Calculated properties

Compound & Space group & Case & Functional & Remark & Defect formation energy [eV] \\
\hline
Zn5CdO6 & No. 157 & neutral antisite Cd on the Zn sublattice (site 2 of 2), 36-atom cell, μ_i = μ_i(pure element) & r²SCAN & - & 1.0 \\
Hf5Cu3 & P4/mmm & neutral Hf-on-Cu antisite (13-fold site), 32-atom cell, Hf-rich & MACE-MPA-0 (machine-learned potential) & - & 0.9 \\
La6Ge3I5 & No. 2 & neutral La vacancy (next to 4 Ge and 2 I), 28-atom cell, μ_i = μ_i(pure element) & HSE & doubtful: it includes the strain energy of another functional's geometry & 5.0 \\
HfNbRh6 & P4/mmm & neutral Rh vacancy (site 2 of 2), 32-atom cell, from the pure elements & GGA-PBEsol & - & 2.9 \\
SnPtS2Te2 & Pm & neutral Sn-on-S antisite (next to 1 Pt and 2 Sn), 24-atom cell, from the pure elements & rVV10 & - & 0.7 \\
CaMg2S3 & Immm & neutral Mg vacancy, 30-atom cell, from the pure elements & SCAN+rVV10 & doubtful: it includes the strain energy of another functional's geometry & 6.1 \\
SnNi8Sc3 & No. 8 & neutral Ni vacancy (site 1 of 4), 36-atom cell, μ_i = μ_i(pure element) & r2SCAN+rVV10 & - & 1.4 \\
CdBeSe2 & No. 122 & neutral Cd vacancy, 32-atom cell, μ_i = μ_i(pure element) & MACE-MPA-0 (machine-learned potential) & - & 1.8 \\
GaIn4As5 & No. 82 & neutral In vacancy, 40-atom cell, μ_i = μ_i(pure element) & r²SCAN & - & 3.9 \\
Al2Ga3P4Sb & No. 44 & neutral antisite P on the Ga sublattice (site 1 of 3), 50-atom cell, μ_i = μ_i(pure element) & LDA & doubtful: it includes the strain energy of another functional's geometry & 2.5 \\
NaCaIrH6 & F-43m & neutral Ir vacancy, 72-atom cell, from the pure elements & GGA-PBEsol & - & 8.0 \\
Zr12HfMg3 & No. 123 & neutral antisite Mg on the Zr sublattice (site 5 of 5), 32-atom cell, μ_i = μ_i(pure element) & PET-OMat-S (machine-learned potential) & - & 0.4 \\
Cd5PbS3Te3 & No. 8 & neutral Te vacancy (next to 2 Cd and 2 Pb), 36-atom cell, μ_i = μ_i(pure element) & r2SCAN+rVV10 & - & 1.1 \\
In7AlSb8 & Amm2 & neutral Al interstitial, 32-atom cell, from the pure elements & r²SCAN & doubtful & 2.3 \\
ScTl2BiS4 & P2/m & neutral Tl vacancy (site 1 of 2), 32-atom cell, from the pure elements & PET-MAD-S 1.6 (machine-learned potential) & - & 0.9 \\
GeSi11 & No. 157 & neutral Si vacancy (site 1 of 5), 36-atom host supercell, Ge-rich regime & GGA-PBEsol & - & 3.3 \\